Simulation summary

compound	symmetry	case	theory	lowest of the three local vibrational mode energies of Cl (host atoms fixed) [meV]	Cl LVM energy (middle of 3 modes, fixed host) [meV]	highest vibrational mode energy ħω of Cl (host atoms fixed) [meV]
NbN	No. 187	Cl bound to the Nb vacancy, Cl coordinated by 6 N and 8 Nb	DFT-r2SCAN	27	27	40